compound	system	functional	remark	reaction energy of the ligand's uptake [eV]
amorphous Al₂O₃ surface with an F coverage of 7.2 nm⁻²	reaction Al* + F* + SiCl4(g) → AlCl* + SiFCl3(g) at a top Al atom (originally bonded to 2 O and 2 F), 1.11 nm² supercell	HSE06-D3(BJ)//r2SCAN+rVV10	not checked against measurements; one patch of a glass that a learned potential made; the surface is metastable, as it has a lower form	-0.31